Simulation summary

## amorphous InGaZnO4, O atom (neighbours Ga at 1.84 Å (which has 5 O), Zn at 1.97 Å (4 O), In at 2.10 Å (4 O)), no defects, quench #6, broadening = 1 eV, energy calibrated to expt. ZnO peak
LAK with a full core hole on r²SCAN geometries results
remark: such values missed their lab check; a learned potential made the glass
O K-edge XANES onset energy at σ = 0.25 Mb: 531.01 eV
E_centroid (O K-edge XAS, 528–548 eV): 538.79 eV
energy of the 1st of 3 peaks in the oxygen K-edge X-ray absorption spectrum: 534.6 eV
photon energy of O K-edge absorption peak 2 of 3: 538.9 eV
position of the 3rd of 3 oxygen K-edge X-ray absorption peaks: 545.5 eV